Sn2Hg2Ag3CuS4Se4 [P1] by DFT-LDA (remark: doubtful: it includes the strain energy of another functional's geometry) → energy of mixing from Cu2HgSnS2Se2 and Ag2HgSnS2Se2 in the P1 structure 2.796 meV/atom